formula  symmetry  system  theory  remark  result
Gd$_{2}$CuO$_{4}$ (gadolinium cuprate)  I4/mmm, #139  [100] axis strained uniaxially by -2.4%  hybrid DFT (HSE06)  -  magnetic moment 1.99 μB/atom
NbRh$_{3}$B  Pm$\bar{3}$m, #221  -  DFT (r2SCAN)  -  bulk modulus 252 GPa
Nb$_{2}$Ru$_{5}$Al  Pmmm, #47  -  PET-OMat-S (machine-learned potential)  -  volume 15.0 Å³/atom
NbRuCo$_{4}$  F$\bar{4}$3m, #216  -  DFT (r2SCAN)  -  magnetic moment 1.24 μB/atom
Pb$_{3}$Sn$_{2}$S$_{3}$Te$_{2}$  R3m, #160  -  hybrid DFT (HSE06)  -  computed smallest direct gap 0.462 eV
MnPd$_{2}$Co  I4/mmm, #139  -  DFT-PBEsol  -  magnetic moment 1.53 μB/atom
WCo$_{4}$Cu  F$\bar{4}$3m, #216  -  DFT-PBEsol  -  density 12.05 g/cm³; mean distance to the nearest neighbour 2.396 Å; lattice constant a 6.433 Å; mean distance from the W site to its 16 nearest neighbours 2.698 Å
Nb$_{3}$CrC$_{3}$  R3m, #160  -  r²SCAN-L  -  density of states within about 0.2 eV of the Fermi level 0.304 states/eV per atom
CoPd$_{5}$  P$\bar{6}$m2, #187  (0001) in-plane biaxial strain of +0.8%  r²SCAN+rVV10  -  magnetic moment 0.66 μB/atom
CH$_{4}$N$_{2}$Te  P2$_{1}$/c, #14  -  r²SCAN+D3(BJ)  -  volume 14.3 Å³/atom
SiH$_{4}$ (monosilane)  I$\bar{4}$3m, #217  (111) in-plane biaxial strain of -2.4%  r²SCAN+D3(BJ)  doubtful  electron effective mass 0.81 m_e
Ba$_{3}$CaSn$_{2}$O$_{9}$  P$\bar{3}$m1, #164  -  MACE-MPA-0 (machine-learned potential)  without LO-TO splitting  highest zone-center phonon 624 cm-1
Ni$_{3}$Sb  P6$_{3}$/mmc, #194  pressure: 10 GPa  MS1  -  computed band gap 0.00 eV
SnY4S7  P-3m1  at 0.5 GPa  rev-vdW-DF2  -  volume 24.8 Å³/atom
C$_{13}$H$_{11}$Br$_{2}$N$_{2}$Sb  Cm, #8  (001) in-plane biaxial strain of +1.6%  DFT-PBEsol  -  computed smallest direct gap 1.987 eV
AlBNAs  P3m1, #156  -  r²SCAN+rVV10  -  formation energy -0.23 eV/atom
K$_{2}$TeBrCl$_{5}$  I4mm, #107  -  DFT (r2SCAN)  -  computed band gap 2.54 eV
MnO$_{4}$  P2/m, #10  antiferromagnetic order between adjacent (010) planes  HSE06+D3(BJ)  -  largest spin moment on one atom 2.737 μB
NaB6C  Amm2  +1% biaxial strain in the (001) plane  DFT-PBEsol  -  electron effective mass 0.35 m_e
TiRu$_{4}$Al$_{3}$  P4/mmm, #123  -  hybrid DFT (HSE06)  -  density of states within about 0.2 eV of the Fermi level 0.515 states/eV per atom
K2PdZn2Cl8  C2/m  -  r²SCANh  -  computed smallest direct gap 2.988 eV
ReB$_{3}$ (rhenium triboride)  R$\bar{3}$m, #166  -  DFT-PBEsol  -  volume 9.0 Å³/atom
CsAuF$_{4}$ (cesium tetrafluoroaurate)  P4/mmm, #123  -  DFT (r2SCAN)  -  reflectance at 589 nm 51.16 %; refractive index at 589 nm 0.366; extinction coefficient at 589 nm 1.063; refractive index at 193 nm 1.161; extinction coefficient at 193 nm 0.296
InAl$_{2}$  I4/mmm, #139  -  DFT-PBEsol  -  lowest optical phonon at the zone centre (negative if imaginary) 39.63 cm⁻¹